First-principles data

compound  system  theory  remark  thermochemical threshold energy at 0 K [eV]
the gas-phase dissociative ionization e⁻ + CoMe(CO)3 → CoMe(CO)2⁺ + CO + 2 e⁻  -  CCSD(T)//ωB97X-D3(BJ)  not checked against measurements; some of this molecule's thresholds have a large triples correction; a ground state's spin is unsure; spin-contaminated  9.14
gas-phase ion-pair formation e⁻ + InCl3(NHMe2) → InCl3⁻ + HNMe2⁺ + e⁻  -  CCSD(T)//ωB97X-D3(BJ)  not checked against measurements  7.45
gas-phase ion-pair formation e⁻ + VH(vinyl)3 → VH(vinyl)2⁺ (rearranged) + C2H3⁻ + e⁻  -  B2GP-PLYP-D3(BJ)//ωB97X-D3(BJ)  not checked against measurements  7.48
gas-phase ion-pair formation e⁻ + Y(allyl)3 → Y(allyl)2⁺ + allyl⁻ + e⁻  -  r²SCAN-D4//ωB97X-D3(BJ)  not checked against measurements  7.71
gas-phase dissociative ionization e⁻ + Si(NMe2)2(NEtMe) → Si(NMe2)(NEtMe) + NMe2⁺ (rearranged) + 2 e⁻  -  r²SCAN-D4//ωB97X-D3(BJ)  not checked against measurements  8.00
gas-phase dissociative electron attachment e⁻ + YEt2(OH) → YEt2 + OH⁻  -  CCSD(T)//ωB97X-D3(BJ)  not checked against measurements  3.84
gas-phase dissociative ionization e⁻ + As(NEtMe)2(OH) → As(NEtMe)2⁺ + OH + 2 e⁻  -  PBE0-D3(BJ)//ωB97X-D3(BJ)  not checked against measurements  9.23
gas-phase dissociative ionization e⁻ + Mo(NCMe)2 → Mo(NCMe) + MeCN⁺ + 2 e⁻  NCMe: acetonitrile  r²SCAN-D4//ωB97X-D3(BJ)  not checked against measurements  13.58